| Formula | Method | Remark | Log10 of the desorption rate constant in s⁻¹ (200 °C) | Log10 of the desorption rate constant in s⁻¹ (300 °C) | Log10 of the desorption rate constant in s⁻¹ (400 °C) |
|---|---|---|---|---|---|
| Al(CH2CHCH2)I2(ads) on Ni2Al3(10-11) with Al termination | detailed balance with unit sticking on rev-vdW-DF2 | this method missed its lab check on binding energies | -15.4 | -9.3 | -5.1 |
| cyclo[CH2CH2CH2CH2CHCH]* on Al/Ru-terminated RuAl(110) | detailed balance with unit sticking on optB88-vdW//rev-vdW-DF2 | the same calculation in rev-vdW-DF2 missed its lab check on binding energies | 3.9 | 6.2 | 7.7 |